Au₂PtIrBa₈ (P2/m, no. 10), (001) surface plane, outermost layer 2 Ba, subsurface 2 Ba and IrPt
functional: DFT-r2SCAN
vacuum work function: 2.3 eV

Cd5ZnO6 (C2/m), (11-1) surface, ending in O over 2 Cd, from the bulk band edges
functional: DFT-HSE06
ionization potential (IP): 5.9 eV

Y3Pd2Si3 (Cmcm), dilute B solute on Si's site
functional: DFT-r2SCAN
ΔH_soln (at solute saturation): 1.21 eV
solute relaxation volume: -4.8 Å³ per solute atom

AlY₄N₃ (P6₃/mmc, no. 194), (0001) surface plane, outermost layer Al, subsurface Y
functional: DFT-r2SCAN
vacuum work function: 4.4 eV